DFT results

HSE06 predicts that Al4Si2O8(OH)F3 [Pc] has a calculated least direct gap of 7.86 eV.
r2SCAN+U gives LiTi2V3O8 [R-3m] a volume of 10.6 Å³ per atom.
HSE06 gives ZnInON [Pca21] a magnetic moment of 0.00 μB per atom.
G0W0 from r2SCAN gives NaAlSe2 [I4/mcm] a calculated band gap by G0W0 of 4.07 eV.
HSE06 predicts that Cd2MnTeO6 [P21/c] has a volume of 11.9 Å³ per atom.
r2SCAN gives the Sc6Pt5Ag(323) surface [Immm] a work function of 3.42 eV.
G0W0 from r2SCAN predicts that La2OSe2 [P21/c] has a calculated band gap by G0W0 of 3.60 eV.
r2SCAN+rVV10 predicts that CdGaSbTe [R3m] has a calculated least direct gap of 0.33 eV.
r2SCANh gives NaLi3Nb8O22 [P1] a volume of 12.1 Å³ per atom.
HSE06 gives MgCdZn2O4 [I-42m] a volume of 12.9 Å³ per atom.
r2SCAN gives interstitial Ca in CsC2N5 [C2/c] a voltage for one added Ca atom of 0.26 V, a volume that one added Ca atom takes up of 66.5 Å³ and a change of the cell's net moment with one Ca atom added of 2 μB.
the study of a defect in HSE06 (with r2SCAN's lattice and size correction) predicts that cobalt incorporated on the magnesium sublattice in magnesium tin nitride [Pna21] has a defect's donor level by HSE06, below the conduction-band bottom of 1.54 eV and a defect's deepest level by HSE06, from the nearer band edge of 0.76 eV.
r2SCAN predicts that Mn2Ni5Si [P4/mmm] (elements: metals) has an energy of the cheapest swap of two unlike atoms of 0.08 eV.
r2SCAN predicts that a vanadium interstitial in pyrite-type platinum pernitride (remark: with the framework broken) has a binding energy of one added V atom of -7.58 eV.
r2SCAN+rVV10 gives Ga4Al4SnSb6Te [F-43m] (treated as non-magnetic) a volume of 29.0 Å³ per atom.
r2SCAN+rVV10 predicts that CuNb3O8 [P21/c] has a formation energy of -2.63 eV per atom.
the study of a defect (r2SCAN+rVV10, against HSE06's band edges) gives Sn on Te's site in TeSe3O [P1] a defect's formation energy in mid-gap, under the growth that favours it of 1.40 eV.
r2SCAN+rVV10 predicts that V3MoO4(AsO4)4 [P2] has a density of 4.46 g/cm³, an energy above competing phases of 9 meV/atom and a cohesive energy of 5.07 eV/atom.
r2SCAN+rVV10 gives Ga3AlN4 [Pm] a shear modulus of 118 GPa and a Young's modulus of 296 GPa.
r2SCAN+rVV10 predicts that KAgTeS3 [P21/c] has a shear modulus of 11 GPa and a Young's modulus of 29 GPa.
r2SCAN gives Y3AgN [Pm-3m] a density of 5.87 g/cm³, a cohesive energy of 4.85 eV/atom and a states at Fermi level of 0.642 per eV per atom.
HSE06 gives SbTe2 [C2/m] a calculated band gap of 0.42 eV.
r2SCAN gives Zr4PtCu [I422] a magnetic moment of 0.00 μB per atom.
r2SCAN gives ErAuGe [P63mc] (remark: 4f moments left out) a magnetic moment of 0.00 μB per atom.
r2SCAN+rVV10 gives Cd2Tl5 [I4/mmm] an elongation of the equilibrium shape of 1, a flatness of the equilibrium shape of 1.19, a mean surface energy of the equilibrium shape of 0.524 J/m², a formation energy of a 5 nm particle of 0.138 eV per atom and a sphericity of the equilibrium shape of 0.96.
r2SCAN predicts that Au2CdBi [P-6m2] has a volume of 23.6 Å³ per atom.
r2SCAN+rVV10 predicts that the titanium(IV) oxysulfate(010) surface [C2/c] has an ionization energy of 8.34 eV.
r2SCAN predicts that Ca3Ag3In8 [Immm] has a density of 6.65 g/cm³, an energy above competing phases of 18 meV/atom, a cohesive energy of 2.82 eV/atom and a states at Fermi level of 0.24 per eV per atom.
HSE06 gives Ag2MgIn2S5 [C2221] a calculated band gap of 1.91 eV.
r2SCAN predicts that Mg6CdHf(BO3)6 [R-3] has a density of 3.69 g/cm³, an energy above competing phases of 100 meV/atom and a cohesive energy of 6.05 eV/atom.
r2SCAN predicts that CaYF5 [C2/c] has a density of 4.21 g/cm³, an energy above competing phases of 51 meV/atom and a cohesive energy of 5.85 eV/atom.
r2SCAN predicts that the La2Rh3Ge(11-23) surface [R-3m] has a surface energy of 1.19 J/m².